Simulation summary

LDA gives a Ru dopant on a Ga site (Ru_{Ga}) in GaS (R3̄m, No. 166) (1/14 substitution) (remark: doubtful: it includes the strain energy of another functional's geometry) a substitutional energy of 2.94 eV.
r2SCAN predicts that neutral C in an interstitial position (Cᵢ) in Al₄Pt₂TaTi (Pmm2, No. 25) (32-atom supercell, referenced to the pure elements) has a formation energy of 0.37 eV.
PBEsol predicts that the (10-10) surface of AlSiO3 (P-31m) (12.3 Å film) has an electron affinity of 2.19 eV.
BEEF-vdW predicts that a substitutional Ti dopant (Ti_{Mo}) in bcc Mo (1/32 substitution) (remark: doubtful) has a substitutional energy of -0.89 eV.
PBEsol gives the (010) surface of Ag4Al3 (Cm) (4.4 Å film) a specific surface energy of 1.16 J/m².
HSE06 gives a Be dopant on a Ga site (Be_{Ga}) in Ga₂S₂Te (I4₁md, No. 109) (1/16 substitution) a substitutional energy of 0.80 eV.
LDA predicts that a sheet of Bi2Te3-type In2Te3 (R-3m) (2 layers) has a workfunction of 5.53 eV.
HSE06 gives Ir₈Mg(100) (I4/mmm, No. 139) (8.2-Å-thick slab) a DOS within ~0.2 eV of EF of 0.824 states/eV per atom.
r2SCAN+rVV10 predicts that Mg substituting for Cu in Ba2Cu2SSe2 (C2/m) (1 in 8) (remark: doubtful: it includes the strain energy of another functional's geometry) has a substitutional energy of -0.61 eV.
HSE06 gives an Al dopant on a Mo site (Al_{Mo}) in A15 Mo₃Si (1/24 substitution) a DOS within ~0.4 eV of EF of 0.381 states/eV per atom.
HSE06 predicts that ordered In₀.₅Ga₀.₅S (C2/c, No. 15) has a theoretical direct band gap of 1.687 eV and a hole effective mass (harmonic mean over directions) of 0.603 m_0.
PET-MAD-S 1.6 (machine-learned potential) predicts that K₂N₂Cl (C2/m, No. 12) has a V/N of 23.7 A^3/atom.
PBEsol+DMFT predicts that a Pt dopant on a Fe site (Pt_{Fe}) in Co₄FeZr (F4̄3m, No. 216) (1/4 substitution) has a maximum PM-phase persistent d-shell moment of 2.680 μB and a maximum short-time (τ = 0) d-shell moment of 2.849 μB.
HSE06 gives a neutral Al vacancy (V_{Al}) (site 2 of 2) in Al₂AgTi (I4̄m2, No. 119) (36-atom supercell, referenced to the pure elements) (remark: doubtful: it includes the strain energy of another functional's geometry) a formation energy of 1.77 eV.
r2SCAN predicts that AlGaAu₂Ba(100) (I4̄m2, No. 119) (8.9-Å-thick slab) has an average nearest-neighbor distance of 2.751 angstrom, a slab thickness between the outermost nuclei of 6.627 angstrom and a minimum nearest-neighbour distance of 2.563 angstrom.
r2SCAN gives RhCs₄O₄ (C2/m, No. 12) an optical absorption threshold at 10 per micron of 1.943 eV, an optical reflectance for 589 nm light of 23.15 %, a 589 nm refractive index of 2.612, an imaginary refractive index (589 nm) of 0.740, a 193 nm refractive index of 1.724 and an imaginary refractive index (193 nm) of 0.938.
PBEsol predicts that the (100) surface of VW2GeSi5 (Fmm2) (9.0 Å film) has a specific surface energy of 2.40 J/m².
optPBE-vdW predicts that HfSe₃ (P2₁/m, No. 11) has a DOS within ~0.4 eV of EF of 0.130 states/eV per atom.
HSEsol gives a Ni dopant on a Pd site (Ni_{Pd}) (next to 2 Au and 10 Pd) in AuPd₇ (Fm3̄m, No. 225) (1/28 substitution) a DOS within ~0.4 eV of EF of 0.599 states/eV per atom, a spin polarisation in the vicinity of the Fermi level of -68.70 % and a maximum local spin moment of 1.452 μB.
HSE06 gives MoGeO₄(110) (I4₁md, No. 109) (4.5-Å-thick slab) (remark: doubtful: this k-mesh is coarse for a metal) a VBM depth below vacuum of 7.54 eV.
PBEsol predicts that a neutral Cl vacancy (site 3 of 3) in RbCrCl3 (C2/c) (40-atom cell, from the pure elements) (remark: not the ground state) has a formation energy of 3.04 eV.
SevenNet-0 (machine-learned potential) gives a Mg dopant on a Ge site (Mg_{Ge}) in CoMn₂Ge (F4̄3m, No. 216) (1/8 substitution) a substitutional energy of 1.54 eV.
PBEsol gives MgAgInSe3 (Cm) a Debye temperature from elastic constants of 185.6 K.
PET-OMat-S (machine-learned potential) gives Pt substituting for Pd in Ca2PdCuP2 (P-6m2) (1 in 4) a substitutional energy of -0.33 eV.